First-principles data

An F atom (bonded to Si; one of 2 alike) of intact adsorbed SiF2 on bare Si(100), with buckled dimers (p(2×2)) (coverage 0.85 per nm²) was studied in HSE06 ΔSCF on r²SCAN+rVV10 geometries (remark: not checked against measurements), where its core-level F 1s binding-energy shift (relative to F bonded to Si in gaseous SiF2) equals -2.21 eV.